Computed values

r2SCAN+rVV10 run on wurtzite MgO:Zn with 2 Zn on the Mg sublattice, 16 formula units per cell, one SQS realization, zero-stress geometry, s.g. P2/m (remark: not checked against measurements; the wurtzite cell's phonons weren't tested) finished: mean magnesium–ligand distance = 2.031 angstrom, Mg-site ECoN = 4.9, mean zinc–ligand distance = 2.054 angstrom, Zn-site ECoN = 4.9